1. an extra Mo atom in amorphous Ta3N5, charge +3, Fermi level at mid-gap, mean over cells' lowest sites: HSE06 on r2SCAN geometries (remark: not checked against measurements; a learned potential made the glass) solution energy (against a free Mo atom) -7.61 eV
2. RhAl [Pm-3m, cubic], He bound to the Rh vacancy, He surrounded by 8 Al and 6 Rh, including the cost of creating the vacancy, relative to gas-phase He and pure elemental Rh: r²SCAN (remark: not checked against measurements) solution energy (without zero-point energy) 3.54 eV, solution energy (with zero-point energy) 3.63 eV
3. Ru$_{2}$Al$_{3}$ [I4/mmm, tetragonal], B interstitial defect, B at the most stable site, with 2 Al and 4 Ru neighbors, relative to α-rhombohedral boron: PBEsol on rescaled r2SCAN geometries (remark: not checked against measurements) solution energy (without zero-point energy) 0.91 eV
4. W [Im-3m], Bi on W's site: optB86b-vdW on r2SCAN geometries (remark: not checked against measurements) solution energy (against bulk Bi) 3.75 eV
5. TiSi2 [Fddd], Ca on Si's site, rich limits set by the pure elements or spontaneous vacancies, ignoring other compounds: optB86b-vdW on r2SCAN geometries (remark: not checked against measurements) solution energy (Ti-rich, Ca from bulk Ca) 1.92 eV, solution energy (Si-rich, Ca from bulk Ca) 2.75 eV
6. an extra Mo atom in amorphous Y2O3, charge +2, Fermi level at mid-gap, mean over cells' lowest sites: HSE06 on r2SCAN geometries (remark: not checked against measurements; a learned potential made the glass; an electronic state is unsure; the glass settled further in some cells) solution energy (against a free Mo atom) -4.25 eV
7. TaN [P-6m2, hexagonal], In interstitial defect: r²SCAN (remark: not checked against measurements; it pushes an atom of N off its site) solution energy (against bulk In) 15.55 eV
8. Al3Sc [Pm-3m], Zr on Sc's site: r²SCAN (remark: not checked against measurements) solution energy (against bulk Zr and bulk Sc) -0.15 eV
9. ZrSi$_{2}$ [Cmcm, orthorhombic], Nb substituting for Si, lowest-energy inequivalent site, rich limits bounded by the elemental phases or spontaneous vacancy formation, competing compounds not considered: r²SCAN (remark: not checked against measurements) solution energy (Zr-rich, Nb from bulk Nb) 0.55 eV, solution energy (Si-rich, Nb from bulk Nb) 1.34 eV
10. RhSi [Pnma, orthorhombic], Ru substituting for Si, chemical-potential range limited by precipitation of the pure elements or by vacancies forming spontaneously, without other compounds as competing phases: RPBE on r2SCAN geometries (remark: not checked against measurements) solution energy (Rh-rich, Ru from bulk Ru) 2.13 eV, solution energy (Si-rich, Ru from bulk Ru) 3.71 eV
11. PtAl2 [Fm-3m], Na on Al's site: optB86b-vdW on r2SCAN geometries (remark: not checked against measurements) solution energy (against bulk Na and bulk Al) 1.84 eV
12. an extra Ni atom in amorphous Y2Si2O7, charge +3, Fermi level at mid-gap, mean over cells' lowest sites: r²SCAN (remark: not checked against measurements; a learned potential made the glass) solution energy (against bulk Ni) 3.72 eV, solution energy (against a free Ni atom) -0.87 eV
13. Mo$_{2}$C [Pbcn, orthorhombic], vanadium interstitial defect: PBEsol on r2SCAN geometries (remark: not checked against measurements) solution energy (against bulk V) 4.01 eV
14. TiSi [Pnma, orthorhombic], Hf substituting for Ti, chemical-potential range limited by precipitation of the pure elements or by vacancies forming spontaneously, without other compounds as competing phases: RPBE on r2SCAN geometries (remark: not checked against measurements) solution energy (Ti-rich, Hf from bulk Hf) 0.09 eV, solution energy (Si-rich, Hf from bulk Hf) -1.39 eV
15. NbAl$_{3}$ [I4/mmm, tetragonal], K substituting for Al, lowest-energy inequivalent site: r²SCAN (remark: not checked against measurements) solution energy (against bulk K and bulk Al) 5.66 eV
16. Mo$_{3}$Si [Pm-3n, cubic], vanadium substituting for Mo: PBEsol on r2SCAN geometries (remark: not checked against measurements) solution energy (against bulk V and bulk Mo) -0.52 eV